DFT results

compound; symmetry; system; functional; remark; result; experiment
Hg3 Pb4 S6 Se1; R3m, #160; -; hybrid DFT (HSE06); -; calculated band-gap energy 1.10 eV; -
Hg3 Pb1 S1 Te3; R3m, #160; -; DFT (r2SCAN); -; ΔHf -0.17 eV per atom; -
O2 Se1; P1, #1; -; MACE-MPA-0+D3(BJ) (machine-learned potential); -; ΔHf -0.89 eV per atom; O2 Se1 (P42/mbc): formation enthalpy = -225.35 kJ/mol (298 K)
Co7 Pd2; P-62m, #189; -; DFT-PBEsol; without LO-TO splitting; ω_max(Γ) 314 cm^-1; -
Cs3RhF6; C2/m; -; SevenNet-0 (machine-learned potential); -; ΔHf -2.34 eV per atom; -
Sn2NbPbO6; P4mm; on the lattice of Sn2TiPbO6; hybrid DFT (HSE06); -; DOS within ~0.2 eV of EF 0.108 states/eV per atom; -
Ag4 Lu1 O8 Y1; I-4, #82; -; DFT (r2SCAN); -; DOS within ~0.4 eV of EF 0.519 states/eV per atom; -
Ge2 O8 Si1 Ti1; Cmmm, #65; -; MACE-MPA-0 (machine-learned potential); -; "polycrystalline shear modulus in the Voigt-Reuss-Hill approximation 138.5 GPa; polycrystalline Young's modulus (Hill) 343.2 GPa; Hill-averaged Poisson ratio 0.239; longitudinal wave velocity of the polycrystalline aggregate 8.892 km s⁻¹; S-wave velocity of the polycrystalline material 5.207 km s⁻¹; Debye characteristic temperature from elastic data 812.7 K"; -
As1 Cu3 Se4; P-43m, #215; under uniaxial strain of -2% in the [001] direction; hybrid DFT (HSE06); -; calculated band-gap energy 0.00 eV; unstrained As1 Cu3 Se4 (I-42m): band gap = 0.88 eV (298 K)
Sb6SeTe8; P3m1; -; CAM-B3LYP; -; calculated direct band gap 2.229 eV; -
Ga1 In1 Mg1 O6 Si1; R3, #146; -; BEEF-vdW; -; conduction-band effective mass 0.30 m_e; -
Hf2NbTl; Cmcm; -; DFT-PBEsol; -; lowest ω_opt(Γ) (< 0 if imaginary) 52.13 cm^-1; -
C4 Nb2 Si1 Ta1; P3m1, #156; 30% unlike-species pairs, P3m1 ordering; SevenNet-l3i5 (machine-learned potential); -; ΔHf 0.04 eV per atom; -
C1 Hf4 N3; Cmmm, #65; -; MS0; -; DOS within ~0.2 eV of EF 0.254 states/eV per atom; -
Cu1 Pt1 Zr4; I422, #97; +2% isotropic strain within the (100) plane; WC; -; DOS within ~0.2 eV of EF 1.143 states/eV per atom; -
Hf3 Mn1 Sc3 Se1 Te1; P-6, #174; spin polarization neglected; DFT-PBEsol; -; average volume per atom 19.6 Å^3/atom; -
Al2 In1 Zr1; P4/mmm, #123; -; DFT (LDA); -; ΔHf -0.37 eV per atom; -
Ag1 Au1 In2 Ni1; P3m1, #156; -; MS0; doubtful: it includes the strain energy of another functional's geometry; ΔHf -0.09 eV per atom; -
Al6 Co2 Cu3 Ni1; Pm, #6; under uniaxial strain of +1.5% in the [001] direction; PET-OMat-S (machine-learned potential); -; "strain-induced change in total energy 1.509 meV atom⁻¹; uniaxial stress (+ tensile, − compressive) 2.638 GPa"; -
Fe1 Ge2 Mg6; P-62m, #189; -1.5% isotropic strain within the (11-20) plane; DFT-PBEsol; -; magnetic moment per atom 0.17 Bohr magnetons per atom; -
Fe11 Si5; Pm-3m, #221; -; PBEsol+DMFT; -; "largest screened d-shell local moment in the paramagnetic phase 2.369 μB; largest equal-time local magnetic moment of any d shell 2.626 μB"; -
Co1 N2 O8 Sr2; C2/m, #12; -; hybrid DFT (HSE06); -; average Co-site bond length (4 nearest neighbors) 1.978 angstrom; -
TiSi3C4; Amm2; -; sX-LDA; -; average volume per atom 10.7 Å^3/atom; -
Eu1 F1 O1; R-3m, #166; -; DFT-PBEsol; -; "a-axis length 3.872 angstrom; cell parameter along the c axis 19.18 angstrom; crystal density 7.481 g/cm³; mean nearest-neighbor separation 2.345 angstrom"; "a = 3.884, c = 19.34 Å (rhombohedral, hexagonal axes); Eu1 F1 O1 (phase not stated): density = 7.37 g/cm³"